Computed values

WMo3S8 (Imm2), -0.8% biaxial strain in the (010) plane / PBE+D3(BJ) / longest S–X distance (X = first-shell neighbor): 2.400 Å / strain perpendicular to the (010) plane: 0.275 %